Task: estimate the RPBE ΔSCF on r2SCAN+rVV10 geometries result for a surface Ni atom (bonded to H and 4 Si, and to Si of the adsorbate; 0.1 Å below the adsorbate-free surface's top heavy atom) beside reacted SiH2 (split into SiH (on Ni and Si) and H (on Ni)) on clean NiSi(010) (Pnma setting, b the shortest axis) (at a coverage of 0.89/nm²) (remark: its lab check passed, but had no case like this; the thin slab distorts; the surface is metastable, as it has a lower form; other products may be lower).
Answer: XPS chemical shift of Ni 2p3/2 from the substrate component -0.68 eV